transition-state theory on HSE06-D3(BJ)//r²SCAN+rVV10 predicts that the reaction NH2* + aniline → NHPh* + NH3 (surface group's replacement) on β-Si3N4(0001) surface with 6.0 NH2/nm² and 6.0 NH/nm² (1.50 nm² surface cell) (remark: not checked against measurements) has a lg(k/s⁻¹) for passage over the barrier from the adsorbed state at 100 °C of -17.2, a lg(k/s⁻¹) for passage over the barrier from the adsorbed state at 200 °C of -11.0, a lg(k/s⁻¹) for passage over the barrier from the adsorbed state at 300 °C of -6.9 and a lg(k/s⁻¹) for passage over the barrier from the adsorbed state at 400 °C of -4.0.

transition-state theory on RPBE//r²SCAN+rVV10 predicts that the etch step (*O)3Si(OH) + HF(g) + NH3(g) → (*O)3SiF + H2O(g) + NH3(g) (HF replacing OH, with NH3 as the proton's relay) on OH-terminated α-cristobalite SiO2(101) (4.9 single silanols/nm²) (surface unit cell of 1.63 nm²) (remark: r2SCAN+rVV10 missed its lab check on barriers; a higher saddle may lie on the way; other bonds change too; the saddle covers only a later part of the step) has a lg(k/s⁻¹) at 25 °C, reactant already adsorbed of -6.0, a lg(k/s⁻¹) at 250 °C, reactant already adsorbed of 2.6 and a lg(k/s⁻¹) at 600 °C, reactant already adsorbed of 7.2.